[DFT (r2SCAN)] Sc4O4TeS2 (space group Amm2): energy of formation = -2.8 eV per atom
[Boltzmann equation in r2SCAN+rVV10] AgMg2InSe4 (space group Pmn21), temperature: 300: mean lattice thermal conductivity at 300 K by the Boltzmann equation in r2SCAN = 1.72 W/(m K), lattice thermal conductivity in its worst direction at 300 K by the Boltzmann equation in r2SCAN = 1.48 W/(m K), ratio of the best direction's lattice thermal conductivity to the worst's at 300 K by the Boltzmann equation in r2SCAN = 1.31, mean width of the phonons, as a share of their frequency, at 300 K by the Boltzmann equation in r2SCAN = 2.10 %, share of the lattice thermal conductivity that is tunnelling between modes at 300 K by the Boltzmann equation in r2SCAN = 6.00 %
[harmonic phonons (r2SCAN, with PBEsol+U's Born charges)] Ag2CrF8 (space group P-1): lowest optical phonon at Γ (negative if imaginary) by r2SCAN = 64 cm⁻¹, highest phonon at Γ without the LO shift by r2SCAN = 702 cm⁻¹, lowest phonon among the waves that double the cell (negative if imaginary) by r2SCAN = 6 cm⁻¹, most imaginary phonon (negative, or 0 if there is none) by r2SCAN = 0 cm⁻¹, top of the phonon spectrum by r2SCAN = 742 cm⁻¹, mean phonon frequency by r2SCAN = 270 cm⁻¹
[MPB, on r2SCAN with the gap of HSE06] Mg2CdTe3 (space group Cc): shortest wavelength at which a waveguide's dispersion is anomalous = 844 nm